DFT results

zinc-blende AlAs in F-43m, Sn substituting for Al, 12.5% Sn by PBEsol (remark: doubtful) -> total spin magnetic moment of the cell 0.213 μ_B, largest on-site spin moment 0.004 μ_B
ZnAlNO in Pmc2<sub>1</sub>, As dopant on an O site, 1/8 substitution by MACE-MPA-0 (machine-learned potential) -> ΔE<sub>sub</sub> 6.50 eV
Ti<sub>3</sub>Ni<sub>4</sub>Si<sub>4</sub> in C2/m, Hf dopant on a Ti site (6-fold site), 1/9 substitution by PBEsol -> ΔE<sub>sub</sub> -0.40 eV
SrEuMg2Bi4 in Cmcm by PBEsol -> net magnetization 0.85 μB/atom
Sc<sub>4</sub>RhPd<sub>3</sub>(110) slab in P4/mmm, t<sub>film</sub> = 9.1 Å by r²SCAN+SOC -> N(E) within ~0.2 eV of E<sub>F</sub> 0.563 states/eV per atom
TbPo in Fm-3m by r²SCAN -> net magnetization 2.89 μB/atom
Al2PSb in I-42d, (110) surface, 8.2 Å film by HSE12 -> E<sub>vac</sub> − E<sub>CBM</sub> 4.00 eV
Cd2SeTe in P4/nmm, (100) surface, 4.2 Å film by PBEsol -> valence band maximum below the vacuum level 4.65 eV
MgZrIrAl in F-43m by PBEsol -> computed minimum direct band gap 1.439 eV
NbWSnS6 in Cm, sheet, 2 layers by HSE06+D3(BJ) -> computed electronic band gap 0.00 eV
WNiP in P31m, C substituting for P (3-fold site), 1 in 9 by PBEsol+DMFT -> long-time d-shell moment in the paramagnet (maximum over sites) 0.049 μ_B, instantaneous d-shell moment (maximum over sites) 1.021 μ_B
IrCo<sub>2</sub>NiGa<sub>4</sub>(11-20) slab in R-3m, t<sub>film</sub> = 4.1 Å by HISS (remark: doubtful: it includes the strain energy of another functional's geometry) -> γ<sub>surf</sub> 1.32 J m-2
Zr3Zn3N in Fd-3m by r²SCAN+rVV10 -> N(E) within ~0.4 eV of E<sub>F</sub> 0.596 states/eV per atom
AgSbS<sub>2</sub>(001) slab in P2/c, t<sub>film</sub> = 16.2 Å by SCAN (remark: doubtful: it includes the strain energy of another functional's geometry) -> γ<sub>surf</sub> 0.23 J m-2
MgCdS2 in P-4m2 by HLE17 -> computed minimum direct band gap 3.011 eV
Ni<sub>4</sub>Zn, (110) film, parent-cubic {210} orientation, with a thickness of about 12 Å by HSE06 -> computed electronic band gap 0.00 eV
MgY<sub>2</sub>CoO<sub>6</sub>(11-20) slab in R-3, t<sub>film</sub> = 10.8 Å by HSE06 -> largest on-site spin moment 2.314 μ_B
TiCoSi<sub>4</sub> in R-3m by HSEsol -> N(E) within ~0.2 eV of E<sub>F</sub> 0.228 states/eV per atom
Mo3B2 in P4/mbm, Al substituting for Mo (6-fold site), 1 in 18 by LDA -> N(E) within ~0.4 eV of E<sub>F</sub> 0.491 states/eV per atom
Ti2Sn3Se10 in P-1, Te substituting for Se (site 2 of 5), 1 in 20 by HSE06+D3(BJ) -> N(E) within ~0.4 eV of E<sub>F</sub> 0.192 states/eV per atom
La<sub>5</sub>Pd<sub>2</sub>Ga in Fmmm, neutral interstitial Ga, pure-element reservoirs, 32-atom supercell by r²SCAN -> defect formation enthalpy ΔH<sub>f</sub> -0.34 eV
Hf3CrAl2C2 in P3m1, neutral N interstitial, 32-atom cell by r²SCAN+rVV10 -> N(E) within ~0.4 eV of E<sub>F</sub> 0.351 states/eV per atom, DOS spin polarization near E<sub>F</sub> 10.04 %, total spin magnetic moment of the cell 7.035 μ_B, largest on-site spin moment 2.005 μ_B
Co4AsSb3 in Pmm2, Bi substituting for As, 1 in 4 by r²SCAN -> lattice constant a 3.795 Å, lattice parameter b 5.149 Å, lattice constant c 6.583 Å, average distance from the impurity site to the 6 nearest atoms 2.632 Å, change in average atomic volume 1.887 %
LiAuS2 in C2/m, (110) surface, 12.6 Å film by HSE06 -> E<sub>vac</sub> − E<sub>CBM</sub> 4.32 eV
Mg4As3 in I-43d, Pb substituting for Mg, 1 in 16 by HSE06 -> N(E) within ~0.4 eV of E<sub>F</sub> 0.418 states/eV per atom
Hg<sub>3</sub>Zn<sub>2</sub>Te<sub>5</sub>(100) slab in C2, t<sub>film</sub> = 5.0 Å by HSE06 -> mean nearest-neighbor separation 2.617 Å, slab thickness between the outermost nuclei 4.589 Å, shortest interatomic distance d<sub>min</sub> 2.513 Å
Mg<sub>2</sub>GaSbN<sub>4</sub> in Pmn2<sub>1</sub>, Pb dopant on a Ga site, 1/4 substitution by r²SCAN -> lattice constant a 6.686 Å, lattice parameter b 5.903 Å, lattice constant c 5.405 Å, average distance from the impurity site to the 4 nearest atoms 2.266 Å, change in average atomic volume 3.886 %
Ta<sub>3</sub>Mo<sub>2</sub>(110) slab in I4/mmm, t<sub>film</sub> = 9.1 Å by r²SCAN -> computed electronic band gap 0.00 eV
Ba<sub>4</sub>PBr<sub>5</sub> in Immm by LDA -> computed electronic band gap 1.44 eV
AlB2-type ZrB2 in P6/mmm, (10-11) surface, 12.9 Å film by optB88-vdW (remark: doubtful: it includes the strain energy of another functional's geometry) -> γ<sub>surf</sub> 3.04 J m-2
RhPd3Te6 in R3, Fe substituting for Pd (site 2 of 3), 1 in 12 by HSE06 -> total spin magnetic moment of the cell 3.436 μ_B, largest on-site spin moment 2.754 μ_B
InAlSe<sub>2</sub>(11-20) slab in R3m, t<sub>film</sub> = 7.4 Å by HSE06 -> E<sub>vac</sub> − E<sub>CBM</sub> 4.41 eV